{"formula": "Li2HfF6(11-20) slab", "sg": "No. 162", "case": "5.0 Å thick layer", "xc": "SevenNet-l3i5 (machine-learned potential)", "γ_surf [J/m2]": 0.47}
{"formula": "CdZnNBr(11-20) slab", "sg": "No. 160", "case": "3.5 Å thick layer", "xc": "GGA-PBE", "γ_surf [J/m2]": 0.25}